First-principles data

PbSnZn₂Te₄ (C2/m, no. 12); r2SCAN; density ρ 7.126 g cm⁻³; ⟨dNN⟩ 2.967 Å; cell parameter a 14.41 Å; lattice parameter b 4.276 Å; unit-cell parameter c 7.421 Å; lattice angle β of the conventional cell 99.72 °
CsCl-type CoSi (Pm-3m), -4.5% biaxial strain in the (001) plane; r2SCAN; density ρ 7.023 g cm⁻³; ⟨dNN⟩ 2.380 Å; min. Co–1NN distance 2.380 Å; longest center-to-vertex distance in the Co coordination polyhedron 2.380 Å; (001) out-of-plane strain 7.027 %; vs expt.: unstrained CoSi (P213): density 6.56 g/cm³ (300 K)
Mo₃Rh₂Cu₃ (R32, no. 155); r2SCAN; density ρ 10.24 g cm⁻³; ⟨dNN⟩ 2.520 Å; cell parameter a 7.184 Å; unit-cell parameter c 7.447 Å; average of the 12 shortest interatomic distances from the Rh site 2.717 Å
W2VS5Te (P3m1); r2SCAN+D3(BJ); density ρ 6.908 g cm⁻³; ⟨dNN⟩ 2.428 Å; cell parameter a 3.231 Å; unit-cell parameter c 18.79 Å; average of the 6 shortest interatomic distances from the V site 2.369 Å
C₂N₂O₂Se (Pnma, no. 62), external pressure of 1 GPa; r2SCAN+D3(BJ); density ρ 2.693 g cm⁻³; ⟨dNN⟩ 1.278 Å; average distance from the O site to its first coordination shell 1.172 Å
BAl₃N₃Sb (P3m1, no. 156); r2SCAN+rVV10; density ρ 3.945 g cm⁻³; ⟨dNN⟩ 1.869 Å; cell parameter a 3.099 Å; unit-cell parameter c 12.94 Å; average distance from the B site to its first coordination shell 1.440 Å
Pt₆GeSi₂ (Cmmm, no. 65); r2SCAN; density ρ 15.11 g cm⁻³; ⟨dNN⟩ 2.476 Å; cell parameter a 5.588 Å; lattice parameter b 16.78 Å; unit-cell parameter c 6.092 Å
MnIrZn₄ (Immm, no. 71); r2SCAN (remark: not the ground state); density ρ 10.24 g cm⁻³; ⟨dNN⟩ 2.493 Å; cell parameter a 4.250 Å; lattice parameter b 5.341 Å; unit-cell parameter c 7.266 Å; average of the 14 shortest interatomic distances from the Ir site 2.764 Å
CIAs (Pmmn, no. 59); HSE06+D3; density ρ 3.033 g cm⁻³; ⟨dNN⟩ 1.760 Å; cell parameter a 4.623 Å; lattice parameter b 6.776 Å; unit-cell parameter c 7.474 Å; average distance from the As site to its first coordination shell 1.652 Å
Mo₆RhPd (Pm3̄, no. 200); r2SCAN; density ρ 10.66 g cm⁻³; ⟨dNN⟩ 2.543 Å; cell parameter a 4.964 Å; average of the 14 shortest interatomic distances from the Mo site 2.884 Å
ZnHg3Se2Te2 (Cmm2); r2SCAN; density ρ 7.308 g cm⁻³; ⟨dNN⟩ 2.616 Å; cell parameter a 8.836 Å; lattice parameter b 8.916 Å; unit-cell parameter c 6.231 Å; average of the 4 shortest interatomic distances from the Zn site 2.572 Å
barium aluminum niobate (Fm3̄m, no. 225); PBEsol; density ρ 6.524 g cm⁻³; ⟨dNN⟩ 2.136 Å; cell parameter a 7.934 Å; average of the 6 shortest interatomic distances from the Al site 1.964 Å
Ir₃Ru₂ (I4/mmm, no. 139); r2SCAN; density ρ 18.49 g cm⁻³; ⟨dNN⟩ 2.682 Å; cell parameter a 2.702 Å; unit-cell parameter c 19.16 Å; average of the 12 shortest interatomic distances from the Ru site 2.696 Å
Ca₃Y (Cmmm, no. 65); r2SCAN; density ρ 2.182 g cm⁻³; ⟨dNN⟩ 3.661 Å; cell parameter a 4.205 Å; lattice parameter b 6.066 Å; unit-cell parameter c 12.48 Å; shortest Y–X distance (X any atom) 3.651 Å
MgNiSn2O6 (R3); r2SCAN; density ρ 6.180 g cm⁻³; ⟨dNN⟩ 2.037 Å; cell parameter a 5.255 Å; unit-cell parameter c 14.04 Å; average of the 6 shortest interatomic distances from the Ni site 2.106 Å
Ti₄N₂O₅ (I4cm, no. 108); HSE06; density ρ 4.697 g cm⁻³; ⟨dNN⟩ 1.982 Å; cell parameter a 9.497 Å; unit-cell parameter c 9.390 Å; average distance from the Ti site to its first coordination shell 2.046 Å
H₄NiNBr₃ (P6₃, no. 173); r2SCAN; density ρ 3.582 g cm⁻³; ⟨dNN⟩ 1.666 Å; cell parameter a 7.349 Å; unit-cell parameter c 6.274 Å; average of the 6 shortest interatomic distances from the Ni site 2.556 Å
SbBSe (R3̄m, no. 166); r2SCAN+rVV10; density ρ 6.136 g cm⁻³; ⟨dNN⟩ 2.472 Å; cell parameter a 3.478 Å; unit-cell parameter c 32.79 Å; average of the 9 shortest interatomic distances from the Sb site 2.842 Å
Mg6Ni2Ag (P-3m1); r2SCAN; density ρ 3.994 g cm⁻³; ⟨dNN⟩ 2.687 Å; cell parameter a 4.572 Å; unit-cell parameter c 8.522 Å; average of the 14 shortest interatomic distances from the Ni site 2.992 Å
lanthanum vanadite (Imma, no. 74); r2SCAN; density ρ 6.544 g cm⁻³; ⟨dNN⟩ 2.066 Å; cell parameter a 5.443 Å; lattice parameter b 7.962 Å; unit-cell parameter c 5.571 Å; average of the 6 shortest interatomic distances from the V site 2.001 Å
Ag7Ni2Sn3 (P3m1); PBEsol; density ρ 9.624 g cm⁻³; ⟨dNN⟩ 2.755 Å; cell parameter a 3.016 Å; unit-cell parameter c 26.91 Å; average distance from the Ni site to its first coordination shell 2.749 Å
Al₂PbZrO₆ (R3, no. 146), R3 ordering, 54% unlike pairs; r2SCAN; density ρ 6.734 g cm⁻³; ⟨dNN⟩ 1.972 Å; cell parameter a 5.251 Å; unit-cell parameter c 27.78 Å
ZrOsCoGa (F4̄3m, no. 216); r2SCAN; density ρ 11.52 g cm⁻³; ⟨dNN⟩ 2.677 Å; cell parameter a 6.183 Å; average of the 8 shortest interatomic distances from the Os site 2.677 Å
ThCr2Si2-type ScCo₂Si₂; PBEsol; density ρ 5.492 g cm⁻³; ⟨dNN⟩ 2.351 Å; cell parameter a 3.728 Å; unit-cell parameter c 9.529 Å; average of the 16 shortest interatomic distances from the Sc site 2.957 Å
C₄H₆N₄O₃Te₂ (P1̄, no. 2); r2SCAN+D3(BJ); density ρ 2.968 g cm⁻³; ⟨dNN⟩ 1.299 Å; cell parameter a 5.509 Å; lattice parameter b 9.089 Å; unit-cell parameter c 9.983 Å; average distance from the Te site to its first coordination shell 1.970 Å
Rb₂TiWN₄ (I4̄, no. 82); r2SCAN; density ρ 5.115 g cm⁻³; ⟨dNN⟩ 2.171 Å; cell parameter a 5.923 Å; unit-cell parameter c 8.490 Å; average of the 4 shortest interatomic distances from the Rb site 3.092 Å
NbMo₅Ir₂ (P4̄m2, no. 115); r2SCAN; density ρ 12.70 g cm⁻³; ⟨dNN⟩ 2.569 Å; cell parameter a 4.999 Å; unit-cell parameter c 5.007 Å; average of the 14 shortest interatomic distances from the Nb site 2.910 Å
AlGeTe₃ (P3̄1m, no. 162); r2SCAN+rVV10; density ρ 5.356 g cm⁻³; ⟨dNN⟩ 2.594 Å; cell parameter a 6.938 Å; unit-cell parameter c 7.176 Å; average of the 6 shortest interatomic distances from the Al site 2.839 Å
Cs2YScSe4 (P-3m1); HSE06; density ρ 4.822 g cm⁻³; ⟨dNN⟩ 3.009 Å; cell parameter a 4.146 Å; unit-cell parameter c 16.55 Å; average of the 3 shortest interatomic distances from the Se site 2.826 Å
lead-tin yellow type I (Pnma, no. 62); r2SCAN; density ρ 7.701 g cm⁻³; ⟨dNN⟩ 2.049 Å; cell parameter a 7.753 Å; lattice parameter b 6.044 Å; unit-cell parameter c 10.99 Å; average of the 4 shortest interatomic distances from the Sn site 1.960 Å
tungsten diselenide (Pa3̄, no. 205), external pressure of 8 GPa; r2SCAN+rVV10; density ρ 10.09 g cm⁻³; ⟨dNN⟩ 2.501 Å; shortest W–X distance (X any atom) 2.501 Å; vs expt.: WSe2 (P63/mmc) at ambient pressure: density 9.2 g/cm³
chalcopyrite BeCN₂; HSE06; density ρ 3.377 g cm⁻³; ⟨dNN⟩ 1.533 Å; cell parameter a 3.734 Å; unit-cell parameter c 6.918 Å; average of the 4 shortest interatomic distances from the C site 1.482 Å